First-principles data

r2SCAN+rVV10 run on single Sn atom on free-standing graphene with a six-atom vacancy (one ring removed) whose 6 edge atoms are each terminated by one H (remark: not checked against measurements) finished: permeation barrier across the sheet, referenced to the landing site = 1.73 eV
rev-vdW-DF2 run on a 6-atom Ru cluster on α-cristobalite SiO2(101) with 4.9 single silanols per nm², unreacted with the surface (remark: the same calculation in r2SCAN+rVV10 missed its lab check; may include a change of the surface itself; rests on an intact structure that is metastable against reacting with the surface; the flat form isn't level) finished: energy of the heaped or upright form less the flat-lying form = -3.82 eV